First-principles data

formula	system	functional	remark	result
otherwise H-covered Si(001)-2×1 with rebonded SB steps	reaction SiH3* + H* → SiH2* + H2(g) (elimination from an adsorbed fragment; the group's H leaves with the other site's H) at two neighbouring rebonded atoms at a step's foot (Si-SiH3 and Si-H), 4.73 nm² cell	transition-state theory on RPBE//r2SCAN+rVV10	not checked against measurements	log10 of the rate constant of crossing the barrier in s⁻¹ (400 °C) -8.6; log10 of the rate constant of crossing the barrier in s⁻¹ (600 °C) -3.7; log10 of the rate constant of crossing the barrier in s⁻¹ (800 °C) -0.7; log10 of the rate constant of crossing the barrier in s⁻¹ (1000 °C) 1.5
H/Si(001)-(2×1)	reaction Si2H6(g) + H* → SiH3* + SiH4(g) (exchange with a surface group; the two bonds swap partners) at a surface Ge atom next to Ge, surface cell area 2.36 nm²	transition-state theory on HSE06-D3(BJ)//r2SCAN+rVV10	not checked against measurements	log10 of the rate constant of crossing the barrier in s⁻¹ (from the adsorbed state, 800 °C) 2.9; log10 of the rate constant of crossing the barrier in s⁻¹ (from the adsorbed state, 1000 °C) 4.5
amorphous SiO2 with an OH coverage of 4.1 nm⁻²	etch step (*O)2SiF2 + HF(g) + H2O(g) → (*O)SiF3 + *OH + H2O(g) (HF breaking the Si-O back bond, with H2O as the proton's relay), starting geometry around one Si atom: Si-F bonds of 1.58 and 1.58 Å, Si-O bonds of 1.59 and 1.61 Å, in a cell of 1.45 nm²	transition-state theory on HSE06-D3(BJ)//r2SCAN+rVV10	r2SCAN+rVV10 missed its lab check on barriers; one patch of a glass that a learned potential made; one site of one small amorphous model; the products lie above the transition state; the reference surface relaxed to a lower form; the surface is metastable, as it has a lower form	log10 of the rate constant of crossing the barrier in s⁻¹ (from the adsorbed state, 25 °C) -1.3; log10 of the rate constant of crossing the barrier in s⁻¹ (from the adsorbed state, 250 °C) 4.1; log10 of the rate constant of crossing the barrier in s⁻¹ (from the adsorbed state, 600 °C) 6.8